DFT results

CaBiO3 (space group R3) | r2SCAN meta-GGA (remark: doubtful) | electron effective mass: 4.19 m_e